Calculated properties

PET-OMat-S (machine-learned potential) gives a germanium atom occupying a bismuth lattice site (11-fold site) in a sheet of BiCu (1 in 16) a substitutional energy of 0.32 eV. LAK predicts that SrRhO6At (P312) has a computed max. energy gap near E<sub>F</sub> of 1.440 eV and a computed energy gap between occupied and unoccupied states of 0.690 eV. DFT (r2SCAN) gives MgNOSc (P4/mmm) a shear modulus (VRH average) of 147.0 GPa, a Young's modulus E in the Hill approximation of 349.9 GPa, a second-order elastic constant C<sub>11</sub> of 393.0 GPa, a second-order elastic constant C<sub>12</sub> of 64.07 GPa, a second-order elastic constant C<sub>13</sub> of 105.5 GPa and a second-order elastic constant C<sub>33</sub> of 358.0 GPa. hybrid DFT (HSE06) gives a gallium atom occupying a platinum lattice site in L12 AgPt<sub>3</sub> (3.7% Ga) a mean density of states in a window of roughly ±0.4 eV centred on E<sub>F</sub> of 0.575 states/eV per atom. HSE12s gives a (110)-oriented CsCl-type RuV surface (8.4 Å film) (remark: doubtful: it includes the strain energy of another functional's geometry) a specific surface energy of 2.46 J/m². rSCAN predicts that Al<sub>2</sub>GeS (I-42d) has an average electron effective mass of 0.32 m_0. DFT-PBEsol gives Au<sub>4</sub>Cu<sub>2</sub>Ni (I4/mmm) a second-order elastic constant C<sub>33</sub> of 166.8 GPa, a second-order elastic constant C<sub>44</sub> of 76.79 GPa and a ν (Hill average) of 0.355. PET-MAD-S 1.6 (machine-learned potential) gives CuSScSe<sub>2</sub>Sr (Cmcm) a compression modulus of 59 GPa.